DFT results

Formula	Symmetry	System	Functional	Lattice thermal conductivity (a) [W/(m K)]	Lattice thermal conductivity (b) [W/(m K)]	Lattice thermal conductivity (c) [W/(m K)]
Ba3CaPdO6	R-3c	600 K	DFT (r2SCAN)	2.2	2.2	3.6
SrCa2S3	P-3m1	600 K	DFT (r2SCAN)	4.6	4.6	3.4